First-principles data

transition-state theory on optB88-vdW//r2SCAN+rVV10 (no better than guessing on published processes) gives the initial uptake of tricarbonyl(trimethylenemethane)ruthenium after the inhibitor aniline (100 Pa; a full layer wherever it stays) on W(110) (clean) vs. a-SiO2 (4.1 OH nm⁻²) (gas-phase precursor at a pressure of 10 Pa) (remark: r2SCAN+rVV10 missed its lab check on sticking probabilities; first steps on ideal surfaces, not a film's selectivity; one patch of a glass that a learned potential made; the limits are for a further step that takes 1 s or no time; the reference surface relaxed to a lower form; the slab has a lower form; this approach missed its lab check on selectivity; uptake on W(110) may be too high) a lower bound on the base-10 logarithm of the uptake rate on W(110) relative to SiO2 at 250 °C of 4.7, a lower bound on the base-10 logarithm of the uptake rate on W(110) relative to SiO2 at 350 °C of 4.8, an orders of magnitude by which uptake on W(110) is faster than on SiO2 at 250 °C, upper limit of 6.9 and an orders of magnitude by which uptake on W(110) is faster than on SiO2 at 350 °C, upper limit of 8.7.

rev-vdW-DF2 predicts that the breakup of surface-bound CH3NH2 into an adsorbed CH2NH2 fragment and one hydrogen adatom on the scandium/silicon-terminated (010) face of ScSi (c the shortest axis, b the longest) (remark: not checked against measurements; the program warned about an electronic state) has a reaction energy with each species adsorbed separately of 0.08 eV.

transition-state theory on HSE06-D3(BJ)//r2SCAN+rVV10 gives the reaction SiH4(g) → SiH3* + H* (dissociative adsorption) at the two atoms of one dimer (bare Si and bare Si) on clean Si(001)-2×1, with one Ge atom in the nearest like top site that isn't bonded to the site (2.36 nm² cell) (remark: r2SCAN+rVV10 missed its lab check on barriers) a log10 of the surface reaction rate constant in s⁻¹, starting from the adsorbed state, at 800 °C of 10.7 and a log10 of the surface reaction rate constant in s⁻¹, starting from the adsorbed state, at 1000 °C of 10.9.

HSE06 predicts that a H–vacancy defect pair (H_i–V_Zn) in zinc oxide (charge +1, spin 1, about Cs symmetry, nucleus: Zn with 4 O at 1.94 to 2.01 Å, 2.01 Å from the atom with the most spin, mean of 2 alike, the higher in isotropic coupling's size of 2 such) has an eQV_zz/h (⁶⁷Zn) of 17.9 MHz, an asymmetry of the EFG tensor of 0.26, an atomic spin population (Voronoi partitioning) of 0.005 electrons, a site-projected net spin of s character (PAW sphere) of -0.005 electrons, a p-projected spin magnetization within the atom's PAW sphere of -0.006 electrons and an integrated d spin density inside the atomic PAW sphere of 0.017 electrons.

PBE0-D3(BJ)//ωB97X-D3(BJ) predicts that the gas-phase dissociative electron attachment e⁻ + MoCp2(NH2)2 → MoCp2(NH2)⁻ + NH2 (remark: not checked against measurements) has a thermochemical reaction threshold ΔE(0 K) of 1.45 eV.

HSE06 on r2SCAN geometries gives an O atom (bonded to 1 Ga and 2 Zn; 2.98 Å from the defect) at interstitial H (charge +1; as a hydroxyl; nearest metals Zn at 2.4 Å, In at 2.4 Å, Zn at 2.6 Å, Ga at 2.7 Å and Zn at 2.9 Å) in amorphous mixed oxide of indium, gallium and zinc in the atomic proportions 2:2:1 (remark: such values missed their lab check; a learned potential made the glass) a C_Q (e²qQ/h) of ¹⁷O of 4.15 MHz.

r2SCAN-D4//PBE0-D3(BJ) predicts that the gas-phase reaction Ag(Me-amd) + H2O → Ag(OH) + HMe-amd (Me-amd: N,N'-dimethylacetamidinato) (remark: not checked against measurements) has a ΔH_rxn at 298 K of 47.1 kJ/mol.

rev-vdW-DF2 predicts that a vacancy of Pt beside a vacancy of Se in free-standing monolayer 1T-PtSe2 (remark: such values missed their lab check) has a trap level Et − Ev (+/0) of 0.13 eV, a trap depth Ec − Et (+/0) of 1.17 eV, a position of the +1/0 defect transition level relative to E_vac of -5.73 eV, a trap level Et − Ev (0/−) of 1.23 eV, a trap depth Ec − Et (0/−) of 0.08 eV and a position of the 0/-1 defect transition level relative to E_vac of -4.64 eV.

transition-state theory on rev-vdW-DF2//r2SCAN+rVV10 gives the reaction [C2H5S]* + Hf(NMe2)4 → NMe2* + [C2H5S]Hf(NMe2)3 (Hf(NMe2)4 = tetrakis(dimethylamido)hafnium) at a full inhibitor layer of diethyl sulfide (bound by Et2S → C2H5S* + C2H5*; 2.7 per nm²) on clean (110) facet of W (1.48 nm² surface unit cell, gas-phase pressure of 10 Pa) (remark: not checked against measurements; from a constrained structure, not a true saddle; the constraint may raise the top; with estimated vibrations) a lg(k/s⁻¹) for the reaction starting from the adsorbed state, 250 °C of -11.8.

TASK predicts that the nitrogen vacancy near the interface between hexagonal BN and monolayer MoS2 (1.8 Å into the h-BN from interface 1, at a site bonded to 3 B) (remark: one site in one model; shallow levels aren't counted) has a q (stable for all EF in the 1L-MoS2 gap) of 1 e.

r2SCAN gives an O atom (neighbours Ga at 1.89 Å (which has 4 O), Ga at 1.91 Å (4 O), Zn at 2.08 Å (4 O), Zn at 2.14 Å (4 O); 2.8 Å from the defect) at an O vacancy (charge 0; the missing O was bonded to 2 Ga and 1 Zn; nearest metals Ga at 1.3 Å, Zn at 1.9 Å, Ga at 2.5 Å, Ga at 3.1 Å and Zn at 3.4 Å) in amorphous InGaZnO4 (remark: such values missed their lab check; a learned potential made the glass) a C_Q (e²qQ/h) of ¹⁷O of 4.13 MHz and an asymmetry ηQ of the quadrupole coupling tensor of 0.41.

RPBE ΔSCF on r2SCAN+rVV10 geometries predicts that a C atom (in C2H5; bonded to 2 H and C, and to 2 Mo of the surface) of reacted ZnEt2 (split into C2H5Zn (on Mo) and C2H5 (on Mo)) on p(2×1)-O/Mo(110) (0.5 ML, threefold hollow) (at a coverage of 0.89/nm²) (remark: not checked against measurements; other products may be lower) has a core-level C 1s binding-energy shift (relative to C bonded to 2 H, C and Zn in gaseous ZnEt2, after adding the adsorbate-free surface's work function) of -0.98 eV.